r2SCAN ΔSCF gives an In atom (with a share of the trapped electrons; neighbours O at 2.22, 2.25, 2.25, 2.28 and 2.30 Å; nearest metal Ga at 2.92 Å; 1.92 Å from the defect) at an O vacancy (charge 0; the missing O was bonded to 1 In, 1 Ga and 2 Zn; nearest metals Ga at 1.5 Å, In at 1.9 Å, Zn at 2.2 Å, Zn at 2.5 Å and In at 3.5 Å) in a-InGaZnO4 (cooling rate 270 K/ps) (remark: not checked against measurements; a learned potential made the glass) an In 3d core-level binding energy shift relative to the In average in the defect-free film of -0.13 eV.

r2SCAN ΔSCF gives an In atom (neighbours O at 2.11, 2.13, 2.14, 2.19 and 2.24 Å; H at 1.92 Å; nearest metal In at 3.07 Å; 1.92 Å from the defect) at interstitial H (charge -1; as H on metal; nearest metals In at 1.9 Å, In at 1.9 Å, In at 2.1 Å, In at 3.0 Å and In at 3.2 Å) in indium zinc oxide (amorphous, 5 In per 1 Zn) (remark: not checked against measurements; a learned potential made the glass; usually not the lowest form at this charge; without the cell's charged background, about 0.2 eV higher per unit of positive charge) an In 3d core-level binding energy shift relative to the In average in the defect-free film of -0.22 eV.

HSE06 ΔSCF on r2SCAN geometries predicts that an In atom (neighbours O at 2.06, 2.08, 2.09, 2.09 and 2.38 Å; nearest metal In at 3.11 Å; 2.36 Å from the defect) at an O vacancy (charge +2; the missing O was bonded to 4 In; nearest metals In at 2.1 Å, In at 2.4 Å, In at 2.6 Å, In at 2.6 Å and Zn at 3.4 Å) in amorphous In-Ga-Zn oxide (In:Ga:Zn = 10:1:1) (remark: not checked against measurements; a learned potential made the glass; without the cell's charged background, about 0.2 eV higher per unit of positive charge) has an In 3d core-level binding energy shift relative to the In average in the defect-free film of 0.32 eV.

r2SCAN ΔSCF predicts that the (Mg(In)–V(O)) defect complex in c-In2O3 (charge +1, on the In site with 6 O at 2.13 to 2.23 Å, atom: In with 5 O at 2.09 to 2.15 Å, 2.4 Å from the defect) (remark: such values missed their lab check, which had only other elements) has an In 3d XPS chemical shift vs. the equivalent site in the defect-free crystal of 0.82 eV, an In 3d core-level binding energy shift relative to the average over In sites in the perfect crystal of 0.78 eV, an initial-state contribution to the In 3d core-level shift relative to the same site in the perfect crystal of 0.88 eV and a final-state term of the In 3d CLS (referenced to the equivalent site in the defect-free bulk) of -0.06 eV.

r2SCAN ΔSCF gives an In atom (with a share of the trapped electrons; neighbours O at 2.15, 2.18 and 2.18 Å; nearest metal In at 3.07 Å; 2.86 Å from the defect) at interstitial H (charge -1; as a hydroxyl; nearest metals Zn at 2.4 Å, Zn at 2.5 Å, In at 2.5 Å, Zn at 2.5 Å and In at 2.9 Å) in a-In–Ga–Zn–O with cation ratio In:Ga:Zn = 5:1:6 (remark: not checked against measurements; a learned potential made the glass; metals trap two of the electrons, and in HSE06 such forms are almost never as stable as charge +1; includes a lasting rearrangement of the glass; without the cell's charged background, about 0.2 eV higher per unit of positive charge) an In 3d core-level binding energy shift relative to the In average in the defect-free film of -0.43 eV.

r2SCAN ΔSCF gives an In atom (with a share of the trapped electrons; neighbours O at 2.05, 2.19 and 2.21 Å; nearest metal Zn at 2.64 Å; 4.04 Å from the defect) at interstitial H (charge -1; as a hydroxyl; nearest metals Zn at 2.4 Å, Zn at 2.6 Å, Zn at 2.7 Å, Zn at 2.7 Å and Zn at 2.9 Å) in amorphous In-Zn oxide (In:Zn = 1:1) (remark: not checked against measurements; a learned potential made the glass; it may ionize in a larger cell; metals trap two of the electrons, and in HSE06 such forms are almost never as stable as charge +1; includes a lasting rearrangement of the glass; without the cell's charged background, about 0.2 eV higher per unit of positive charge) an In 3d core-level binding energy shift relative to the In average in the defect-free film of -0.42 eV.

LAK ΔSCF on r2SCAN geometries predicts that an In atom (neighbours O at 2.10, 2.13, 2.14, 2.20 and 2.31 Å; nearest metal Ga at 3.01 Å; 2.21 Å from the defect) at an O vacancy (charge +2; the missing O was bonded to 1 In and 2 Ga; nearest metals In at 2.2 Å, Ga at 3.0 Å, Ga at 3.0 Å, Zn at 3.1 Å and Ga at 3.4 Å) in amorphous In-Ga-Zn oxide (In:Ga:Zn = 1:1:2) (remark: not checked against measurements; a learned potential made the glass; without the cell's charged background, about 0.2 eV higher per unit of positive charge) has an In 3d core-level binding energy shift relative to the In average in the defect-free film of 0.39 eV.

r2SCAN ΔSCF predicts that an In atom (with a share of the trapped electrons; neighbours O at 2.09, 2.17, 2.31, 2.42 and 2.45 Å; nearest metal In at 3.03 Å; 1.65 Å from the defect) at an O vacancy (charge 0; the missing O was bonded to 2 In and 1 Ga; nearest metals In at 1.5 Å, In at 1.6 Å, Ga at 2.9 Å, Ga at 3.1 Å and In at 3.4 Å) in a-In–Ga–Zn–O with cation ratio In:Ga:Zn = 3:1:2 (remark: not checked against measurements; a learned potential made the glass; it may ionize in a larger cell; includes a lasting rearrangement of the glass) has an In 3d core-level binding energy shift relative to the In average in the defect-free film of -0.31 eV.

HSE06 ΔSCF on r2SCAN geometries predicts that an In atom (neighbours O at 2.06, 2.09, 2.12, 2.15 and 2.39 Å; nearest metal In at 3.29 Å; 2.2 Å from the defect) at an O vacancy (charge +2; the missing O was bonded to 2 In and 1 Ga; nearest metals In at 2.2 Å, In at 2.2 Å, Ga at 2.3 Å, Ga at 3.5 Å and Ga at 3.5 Å) in amorphous In-Ga oxide (In:Ga = 1:1) (remark: not checked against measurements; a learned potential made the glass; without the cell's charged background, about 0.2 eV higher per unit of positive charge) has an In 3d core-level binding energy shift relative to the In average in the defect-free film of 0.74 eV.

r2SCAN ΔSCF gives the nearest metal to an H on metal at an O vacancy holding two H (charge 0) in a-In–Ga–Zn–O with cation ratio In:Ga:Zn = 5:1:3 (remark: not checked against measurements; a learned potential made the glass; some sites include a lasting rearrangement of the glass) an avg. ΔBE(In 3d) (6 In sites, vs. mean In BE of the defect-free film) of 0.12 eV, an In 3d CLS (min. of 6 In sites, site BE minus average In BE in the defect-free film) of -0.57 eV, a highest In 3d core-level shift among 6 In sites, relative to the mean In 3d binding energy of the defect-free film of 0.59 eV and a dispersion (1 s.d.) of indium 3d core-level shifts among the 6 such sites occupied by indium of 0.39 eV.

HSE06 ΔSCF on r2SCAN geometries predicts that the metal atom (of those within 4 Å) whose 1s level changes most at interstitial H (charge +1) in amorphous In-Ga-Zn oxide (In:Ga:Zn = 2:2:1) (remark: not checked against measurements; a learned potential made the glass; without the cell's charged background, about 0.2 eV higher per unit of positive charge; some sites include a lasting rearrangement of the glass) has an In 3d CLS (min. of 11 In sites, site BE minus average In BE in the defect-free film) of -0.21 eV, a highest In 3d core-level shift among 11 In sites, relative to the mean In 3d binding energy of the defect-free film of 0.75 eV, an In 3d ⟨ΔEb⟩ over the 7 sites with bonds to 5 O (zero at the mean In binding energy of the film without defects) of 0.40 eV, an In 3d ⟨ΔEb⟩ over the 4 sites with bonds to 6 O (zero at the mean In binding energy of the film without defects) of 0.02 eV, an avg. ΔBE(Zn 2p) (10 Zn sites, vs. mean Zn BE of the defect-free film) of 0.15 eV and a Zn 2p CLS (min. of 10 Zn sites, site BE minus average Zn BE in the defect-free film) of -0.29 eV.

LAK ΔSCF on r2SCAN geometries predicts that an In atom (neighbours O at 2.04, 2.05, 2.09, 2.13 and 2.21 Å; nearest metal Ga at 2.99 Å; 3.76 Å from the defect) at an O vacancy (charge +2; the missing O was bonded to 4 In; nearest metals In at 2.2 Å, In at 2.2 Å, In at 2.7 Å, In at 3.4 Å and In at 3.7 Å) in a-In–Ga–Zn–O with cation ratio In:Ga:Zn = 4:1:1 (remark: not checked against measurements; a learned potential made the glass; includes a lasting rearrangement of the glass; without the cell's charged background, about 0.2 eV higher per unit of positive charge) has an In 3d core-level binding energy shift relative to the In average in the defect-free film of -0.68 eV.

HSE06 ΔSCF on r2SCAN geometries predicts that an In atom (with a share of the trapped electrons; neighbours O at 2.14, 2.18, 2.18 and 2.35 Å; nearest metal In at 2.80 Å; 4.04 Å from the defect) at interstitial H (charge -1; as a hydroxyl; nearest metals In at 2.6 Å, In at 2.7 Å, Zn at 2.8 Å, Ga at 2.8 Å and Zn at 3.2 Å) in a-In–Ga–Zn–O with cation ratio In:Ga:Zn = 2:1:1 (remark: not checked against measurements; a learned potential made the glass; it may ionize in a larger cell; metals trap two of the electrons, and in HSE06 such forms are almost never as stable as charge +1; without the cell's charged background, about 0.2 eV higher per unit of positive charge) has an In 3d core-level binding energy shift relative to the In average in the defect-free film of -0.81 eV.

r2SCAN ΔSCF on HSE06 geometries gives an In atom (bonded to 5 O at 1.99 to 2.34 Å; 2.9 Å from the defect's centre; 0.5 Å into the amorphous SiO2 from the interface) at an O vacancy with added Cl (charge +1; 0.6 Å into the amorphous InGaZnO4 from the interface) in a stack of a-SiO2 on a-InGaZnO4 (remark: atoms' shifts narrowly missed their lab check; one small model of the interface; includes a wider rearrangement of the stack; includes this model's interface dipole) an In 3d binding energy shift relative to the average inside the defect-free amorphous InGaZnO4 of 0.50 eV.

r2SCAN ΔSCF predicts that an In atom (with a share of the trapped electrons; neighbours O at 2.14, 2.19, 2.41 and 2.44 Å; nearest metal Ga at 2.98 Å; 1.62 Å from the defect) at an O vacancy (charge 0; the missing O was bonded to 1 In and 2 Ga; nearest metals In at 1.6 Å, Ga at 1.7 Å, Ga at 2.9 Å, In at 3.1 Å and Zn at 3.4 Å) in a-In–Ga–Zn–O with cation ratio In:Ga:Zn = 1:2:1 (remark: not checked against measurements; a learned potential made the glass; includes a lasting rearrangement of the glass) has an In 3d core-level binding energy shift relative to the In average in the defect-free film of -0.59 eV.